DFT results

According to r2SCAN, BaCsF₃ in Cmcm has an enthalpy of formation of -3.57 eV atom⁻¹.
At the r2SCAN level, MnCu₄Te₄ in I4̄2m shows an enthalpy of formation of -0.18 eV atom⁻¹.
According to HSE06, Pb₂SrF₆ in P6̄2m has an enthalpy of formation of -2.92 eV atom⁻¹.
According to r2SCAN+rVV10, ThPO₄Br in P2₁/c has an enthalpy of formation of -3.03 eV atom⁻¹.
At the HSE06+D3 level, Li4NbS2Cl3 in P-6m2 shows an enthalpy of formation of -1.86 eV atom⁻¹.
At the r2SCAN+U level, GaFeK₂O₄ in Pc shows an enthalpy of formation of -1.93 eV atom⁻¹.
According to r2SCAN, SrGeB₂O₆ in R3̄ has an enthalpy of formation of -2.59 eV atom⁻¹.
At the r2SCAN level, AgLi₂B₂ in P6̄m2 shows an enthalpy of formation of -0.17 eV atom⁻¹.
At the PBE level, V₅Li₂F₁₂ in P312 shows an enthalpy of formation of -2.52 eV atom⁻¹.
At the r2SCAN level, Pt₃HfB₂ in P6/mmm shows an enthalpy of formation of -0.33 eV atom⁻¹.
At the r2SCAN level, BiAcBa₂O₆ in Pc shows an enthalpy of formation of -2.51 eV atom⁻¹.
At the HSEsol level, MoBr₂Cl₄ in C2/m shows an enthalpy of formation of -0.65 eV atom⁻¹.